First-principles data

[r2SCAN] RbAuSn15Te15 (space group P1): shear modulus = 15 GPa, elastic modulus (E) = 37 GPa
[PBEsol] Zr7RhInAl (space group P4/mmm): shear modulus = 51 GPa, elastic modulus (E) = 132 GPa
[r2SCAN] MgMoB4 (space group Pbam): shear modulus = 141 GPa, elastic modulus (E) = 346 GPa
[r2SCAN+rVV10] CsKSn2O3 (space group R-3m): shear modulus = 19 GPa, elastic modulus (E) = 49 GPa